TiMnPt (space group #129) / DFT (r2SCAN) / energy above competing phases 35 meV/atom / states at Fermi level 0.53 per eV per atom
LaNiIr4 (space group #46) / DFT (r2SCAN) / energy above competing phases 12 meV/atom / states at Fermi level 0.90 per eV per atom
NiNbN2 (space group #12) / r2SCAN+rVV10 / energy above competing phases 196 meV/atom / states at Fermi level 0.07 per eV per atom
Mg2NiMn3O8 (space group C2/m) / DFT (r2SCAN) / energy above competing phases 25 meV/atom
Li2B2S5 (space group Fmm2) / DFT (r2SCAN) / energy above competing phases 13 meV/atom
Mg2ScRuO6 (space group #7) / DFT (r2SCAN) / energy above competing phases 38 meV/atom
MnMo2O4 (space group #166) / r2SCAN+U / energy above competing phases -40 meV/atom
BiMnTaO6 (space group #163) / r2SCAN+U / energy above competing phases 17 meV/atom
Na3MgNi4O8 (space group P2/m) / DFT (r2SCAN) / energy above competing phases 19 meV/atom / cohesive energy 4.45 eV/atom
Pd2In (space group I4/mmm) / DFT (r2SCAN) / energy above competing phases 68 meV/atom / states at Fermi level 0.37 per eV per atom
RbRuBrF5 (space group #11) / r2SCAN+rVV10 / energy above competing phases 28 meV/atom
Tl2UTcO6 (space group Fm-3m) / DFT (r2SCAN) / energy above competing phases 52 meV/atom
Lu2ZrO4(SeO4) (space group #82) / DFT (r2SCAN) / energy above competing phases 19 meV/atom
ordered K0.5Li0.5MnO2 (space group #31) / r2SCAN+U+rVV10 / energy above competing phases 18 meV/atom
MoSeS (molybdenum sulfide selenide) (space group #156) / r2SCAN+D4 / energy above competing phases 11 meV/atom
Rb2CuAsSe4 (space group #70) / r2SCAN+rVV10 / energy above competing phases 39 meV/atom
NaSrAs (space group P-62m) / DFT (r2SCAN) / energy above competing phases -74 meV/atom
Cs2CoMnF6 (space group #225) / r2SCAN+rVV10 / energy above competing phases 6 meV/atom
P4S5I2 (space group #1) / r2SCAN+D4 / energy above competing phases 94 meV/atom
RhO(OH) (rhodium oxyhydroxide) (space group #31) / DFT (r2SCAN) / energy above competing phases -70 meV/atom
CsLiMgI4 (space group #23) / DFT (r2SCAN) / energy above competing phases 8 meV/atom
LiCaVO4 (space group #24) / DFT (r2SCAN) / energy above competing phases 24 meV/atom
WFeAl4 (space group #22) / DFT (r2SCAN) / energy above competing phases 101 meV/atom / states at Fermi level 0.27 per eV per atom
Fe2OsAs6 (space group #58) / DFT (r2SCAN) / energy above competing phases 14 meV/atom
KMn2P2 (space group #139) / DFT (r2SCAN) / energy above competing phases -36 meV/atom / states at Fermi level 0.33 per eV per atom
TaF5 (tantalum pentafluoride) (space group #139) / r2SCAN+rVV10 / energy above competing phases 109 meV/atom
K2LaS4Cl (space group #122) / DFT (r2SCAN) / energy above competing phases 53 meV/atom
Mg(OH)2·H2O (space group #5) / vdW-DF-cx / energy above competing phases 45 meV/atom
Li3TeF (space group #221) / r2SCAN+rVV10 / energy above competing phases 69 meV/atom
BaAg2TiSe4 (space group #13) / DFT (r2SCAN) / energy above competing phases 19 meV/atom
CaPd6Al (space group P4/mmm) / DFT (r2SCAN) / energy above competing phases 76 meV/atom / states at Fermi level 0.51 per eV per atom
Na3Tc2PdAs3 (space group P21/m) / DFT (r2SCAN) / energy above competing phases 22 meV/atom / states at Fermi level 0.42 per eV per atom